Calculated properties

HSE06 on r²SCAN geometries run on amorphous InGaZnO4 (cooled at 270 K/ps), Ga atom (bonded to 4 O; 3.96 Å from the defect) at an O vacancy (charge 0; the missing O was bonded to 1 In and 2 Zn; nearest metals Zn at 1.4 Å, In at 1.7 Å, Zn at 1.8 Å, In at 3.2 Å and Zn at 3.5 Å) (remark: such values missed their lab check; a learned potential made the glass; the structure isn't a minimum in HSE06) finished: ⁷¹Ga quadrupolar coupling constant C_Q = 20.8 MHz